First-principles data

## AlN(0001), with three F for every four top Al atoms, surface Al atom (bonded to F and 3 N; 1.7 Å below the adsorbate-free surface's top heavy atom) beside intact adsorbed AlMe2Cl, coverage 1.00 per nm²
r2SCAN on r2SCAN+rVV10 geometries results
remark: the slab has an unscreened polarization field; at best metastable, as a reacted form is lower; a bond of the surface opens
net Bader charge of the aluminum atom in the ground state: 2.43 e
Bader charge of Al with the core hole (hole charge included): 2.77 e

## rhombohedral perovskite LaAlO3, N_{O}–N_{O} center, charge 0, atom: Al with 4 O at 1.81 to 1.97 Å and 2 N at 1.86 to 1.89 Å, 1.9 Å from the defect
r2SCAN meta-GGA results
net Bader charge on Al in the ground state: 2.49 e
shift in the QTAIM atomic charge of Al from its value in the defect-free crystal: -0.03 e

## uncovered (111) face of aluminum, surface Al atom (bonded to 8 Al, and to O of the adsorbate; level with the adsorbate-free surface's top heavy atom; one of 2 alike) beside the adsorbed product of the step OMe* → O* + CH3* (earlier: OMe is adsorbed alone), at a coverage of 0.91/nm²
r2SCAN on r2SCAN+rVV10 geometries results
remark: the product may have lower forms
net Bader charge of the aluminum atom in the ground state: 0.70 e
Bader charge of Al with the core hole (hole charge included): -0.51 e

## amorphous Al2O3 with 7.2 F atoms/nm², surface Al atom (bonded to F and 4 O, and to Cl of the adsorbate; 1.9 Å below the adsorbate-free surface's top heavy atom) beside intact adsorbed SiHCl3, at a coverage of 0.90/nm²
r2SCAN on r2SCAN+rVV10 geometries results
remark: one small patch, and a learned potential made the glass; the surface is metastable, as it has a lower form; at best metastable, as a reacted form is lower
net Bader charge of the aluminum atom in the ground state: 2.52 e
Bader charge of Al with the core hole (hole charge included): 2.92 e